Task: estimate the hybrid DFT (HSE06) result for Ga at the Al position complexed with a vacancy on the Al sublattice in sapphire (alumina) (charge -1, spin 1, about C1 symmetry, nucleus: O with 3 Al at 1.87 to 1.99 Å, 7.0 Å from the atom with the most spin).
Answer: principal ¹⁷O hyperfine value (smallest in size) 35.4 MHz, principal ¹⁷O hyperfine value (middle in size) 35.5 MHz, principal ¹⁷O hyperfine value (largest in size) -150 MHz and core-polarization part of the isotropic ¹⁷O hyperfine coupling 51.9 MHz

Task: estimate the hybrid DFT (HSE06) result for Cl at the O position complexed with Ge at the Zr position in m-zirconia (charge 0, spin 1/2, on the O site with 3 Zr at a mean 2.09 Å, about C1 symmetry, nucleus: O with 1 Ge at 1.86 Å and 3 Zr at 2.15 to 2.29 Å, 1.86 Å from the atom with the most spin) (remark: this charge is never the stable one).
Answer: principal ¹⁷O hyperfine value (smallest in size) -39.2 MHz, principal ¹⁷O hyperfine value (middle in size) -39.2 MHz, principal ¹⁷O hyperfine value (largest in size) -66.3 MHz and core-polarization part of the isotropic ¹⁷O hyperfine coupling 6.53 MHz

Task: estimate the hybrid DFT (HSE06) result for F at the O position complexed with H at an interstitial site in ferroelectric orthorhombic hafnium oxide (charge -1, spin 1/2, on the O site with 3 Hf at a mean 2.10 Å, about C1 symmetry, nucleus: O with 3 Hf at 2.07 to 2.15 Å, 2.07 Å from the atom with the most spin) (remark: this charge is never the stable one; the electron may be partly the host's own).
Answer: principal ¹⁷O hyperfine value (smallest in size) -5.42 MHz, principal ¹⁷O hyperfine value (middle in size) -5.60 MHz, principal ¹⁷O hyperfine value (largest in size) -21.6 MHz and core-polarization part of the isotropic ¹⁷O hyperfine coupling 3.70 MHz